Simulation summary

According to HSE06 on r2SCAN geometries, a Zn atom (bonded to 4 O at 1.94 to 2.03 Å) (the highest in coupling of 3 such) in In-Zn-O in the amorphous phase (In:Zn at. ratio 1:5) (pristine, quenched model 6) (remark: such values missed their lab check; a learned potential made the glass) has a quadrupole coupling C_Q of ⁶⁷Zn of 26.5 MHz.
At the HSE06 on r2SCAN geometries level, a Zn atom (bonded to 4 O at 1.92 to 1.98 Å) in amorphous oxide with a metal composition of In:Ga:Zn = 2:1:3 (pristine, quenched model 4) (remark: such values missed their lab check; a learned potential made the glass) shows a quadrupole coupling C_Q of ⁶⁷Zn of -19.6 MHz.
At the r²SCAN level, a Zn atom (bonded to 4 O at 1.90 to 1.99 Å) (the higher in coupling of 2 such) in In-Zn-O in the amorphous phase (In:Zn at. ratio 1:2) (pristine, quenched model 5) (remark: such values missed their lab check; a learned potential made the glass) shows a quadrupole coupling C_Q of ⁶⁷Zn of 13.9 MHz and a field-gradient asymmetry η of 0.45.
At the LAK on r2SCAN geometries level, a Zn atom (bonded to 4 O; 2.45 Å from the defect) at an O vacancy holding two H (charge 0; as two H on metals; the missing O was bonded to 1 In and 2 Zn; nearest metals Zn at 1.9 Å, In at 2.1 Å, Zn at 2.1 Å, Zn at 2.8 Å and Zn at 3.0 Å) in amorphous In-Ga-Zn oxide (In:Ga:Zn = 5:1:6) (remark: such values missed their lab check; a learned potential made the glass; includes a lasting rearrangement of the glass) shows a quadrupole coupling C_Q of ⁶⁷Zn of 25.4 MHz.
At the r²SCAN level, a Zn atom (bonded to 4 O; 2.49 Å from the defect) at interstitial H (charge +1; as a hydroxyl; nearest metals Zn at 2.4 Å, Zn at 2.5 Å, Zn at 2.5 Å, Zn at 2.6 Å and Zn at 2.6 Å) in amorphous Ga-Zn oxide (Ga:Zn = 1:5) (remark: such values missed their lab check; a learned potential made the glass; the sign means little, as η is near 1) shows a quadrupole coupling C_Q of ⁶⁷Zn of -11.2 MHz and a field-gradient asymmetry η of 0.91.
At the HSE06 on r2SCAN geometries level, a Zn atom (bonded to 4 O; 3.33 Å from the defect) at interstitial H (charge -1; as a hydroxyl; nearest metals Zn at 2.4 Å, Ga at 2.4 Å, Zn at 2.4 Å, Zn at 2.6 Å and Ga at 3.2 Å) in Ga-Zn-O in the amorphous phase (Ga:Zn at. ratio 1:1) (remark: such values missed their lab check; a learned potential made the glass; metals trap two of the electrons; includes a lasting rearrangement of the glass; the sign means little, as η is near 1) shows a quadrupole coupling C_Q of ⁶⁷Zn of -23.3 MHz.
At the r²SCAN level, a Zn atom (bonded to 5 O at 1.94 to 2.23 Å) in Ga-Zn-O in the amorphous phase (Ga:Zn at. ratio 1:2) (pristine, quenched model 4) (remark: such values missed their lab check; a learned potential made the glass) shows a quadrupole coupling C_Q of ⁶⁷Zn of 28.1 MHz and a field-gradient asymmetry η of 0.51.
At the r²SCAN level, a Zn atom (bonded to 4 O; 3.66 Å from the defect) at an O vacancy holding one H (charge -1; as H on metal; the missing O was bonded to 3 In and 1 Zn; nearest metals In at 1.8 Å, In at 2.2 Å, Zn at 2.2 Å, In at 2.3 Å and Zn at 3.7 Å) in amorphous In-Ga-Zn oxide (In:Ga:Zn = 2:1:2) (remark: such values missed their lab check; a learned potential made the glass; it may ionize in a larger cell; metals trap two of the electrons, and in HSE06 such forms are almost never as stable as charge +1) shows a quadrupole coupling C_Q of ⁶⁷Zn of -18.2 MHz and a field-gradient asymmetry η of 0.88.